Computed values

rSCAN predicts that 4H hexagonal Ag(0001) surface (film thickness 16.3 Å) (remark: doubtful: it includes the strain energy of another functional's geometry) has a surface energy of 0.90 J/m². In experiments on Ag (Fm-3m), the mean surface energy is 1.14 J/m².

r2SCAN gives a (001)-oriented surface of high-temperature clinoenstatite (MgSiO3) (film thickness 4.9 Å) a surface energy of 1.22 J/m².

LDA predicts that the (010) surface of FeNiB2 (space group Pmc21) (3.9 Å film) (remark: doubtful: it includes the strain energy of another functional's geometry) has a surface energy of 3.28 J/m².

PET-OMat-S (machine-learned potential) gives LiGaSSe(100) surface (space group Pmn2_1, #31) (film thickness 7.8 Å) a surface energy of 0.22 J/m².

PBEsol gives In2AlP3(010) surface (space group Imm2, #44) (film thickness 12.2 Å) a surface energy of 0.71 J/m².

optB88-vdW gives the (001) surface of tetragonal WSi2 (space group I4/mmm) (15.6 Å film) (remark: doubtful: it includes the strain energy of another functional's geometry) a surface energy of 2.50 J/m².

PBE predicts that NaMgAs(001) surface (space group P4/nmm, #129) (film thickness 21.6 Å) has a surface energy of 0.26 J/m².

PBE gives Ge2Sb2Te5(010) surface (space group Cm, #8) (film thickness 9.0 Å) (remark: doubtful: it includes the strain energy of another functional's geometry) a surface energy of 0.15 J/m².

MACE-MPA-0 (machine-learned potential) gives KScBr4(010) surface (space group Cmmm, #65) (film thickness 21.2 Å) a surface energy of 0.01 J/m².

LDA predicts that sphalerite-type CdSe(110) surface (film thickness 6.6 Å) (remark: doubtful: it includes the strain energy of another functional's geometry) has a surface energy of 0.45 J/m².

PBE gives D019 WCo3(0001) surface (film thickness 6.1 Å) a surface energy of 2.73 J/m².

PBE gives α-Sr2CrO4(001) surface (film thickness 19.1 Å) a surface energy of 0.57 J/m².

r2SCAN gives HfSiC2(11-20) surface (space group P3m1, #156) (film thickness 10.1 Å) a surface energy of 1.42 J/m².

vdW-DF gives LaAu(010) surface (space group Cmcm, #63) (film thickness 11.4 Å) a surface energy of 0.94 J/m².

spline MEAM (force field) predicts that body-centered cubic W(111) surface (film thickness 4.6 Å) has a surface energy of 3.72 J/m². Measurements on W (bcc, Im-3m) find a mean surface energy of 2.8 J/m².

MACE-MPA-0 (machine-learned potential) gives the (100) surface of MnGaSn (space group P4/nmm) (6.1 Å film) a surface energy of 0.84 J/m².